Simulation summary

| Formula | Space group | Case | Functional | Remark | Result |
|---|---|---|---|---|---|
| NaV4BiO8 | R3m | - | SevenNet-0 (machine-learned potential) | doubtful: it relaxed to a cell whose proportions differ from the given one's by over 8% | volume 12.6 A^3/atom |
| InGaAlSb3 | P3m1 | (0001) plane strained biaxially by +1% | PET-OMat-S (machine-learned potential) | - | strain-induced change in total energy 1.807 meV atom⁻¹; mean in-plane normal stress in the tension-positive convention 0.894 GPa |
| Mg3Al4 | C2/m | - | LDA | - | incompressibility 61 GPa |
| PtPd2NiSi4 | Pm | +2% biaxial strain in the (001) plane | LDA | - | cell parameter a 5.531 Å; b lattice parameter 3.531 Å; unit-cell edge length c 5.717 Å; density 8.608 g/cc; mean nearest-neighbor separation 2.359 Å; minimum first-shell coordination distance d_min of Pd 2.404 Å |
| NbSbCl | R3m | - | PBE+D3(BJ) | doubtful | N(E) within ~0.2 eV of EF 0.490 states/eV per atom |
| In5S5Cl | P2_1/m | +2.25% (001) biaxial strain, out-of-plane dimension fixed | GGA-PBE | - | strain-induced change in total energy 5.602 meV atom⁻¹; mean in-plane normal stress in the tension-positive convention 1.547 GPa |
| GeCrTe3 | - | sheet | GGA-PBE | - | electron affinity (EA) 4.59 eV |
| Pb2InVO6 | Pmm2 | - | GGA-PBE | doubtful: it includes the strain energy of another functional's geometry | enthalpy of formation -1.64 eV atom⁻¹ |